DFT results

We ran DFT-r2SCAN on orthorhombic Ca3AsN and found that its magnetic moment is 0.00 μB per atom.
When HfScN2 (R-3m) is calculated with DFT-r2SCAN, the magnetic moment is 0.00 μB per atom.
When ZnIr (P-6m2) is calculated with DFT-r2SCAN, the magnetic moment is 0.00 μB per atom.
We ran DFT-r2SCAN on Li2CaSi3 (P2/c) and found that its magnetic moment is 0.00 μB per atom.
When BiSbS2I2 (Pmc2_1) is calculated with r²SCAN+rVV10, the magnetic moment is 0.00 μB per atom.
We ran DFT-r2SCAN on SnCu2CaP2 (P-3m1) and found that its magnetic moment is 0.00 μB per atom.
We ran r²SCAN+D4 on ZnLaGeI (P-3m1) and found that its magnetic moment is 0.00 μB per atom.
When ThTe2Br2 (C2/m) is calculated with r²SCAN+rVV10, the magnetic moment is 0.00 μB per atom.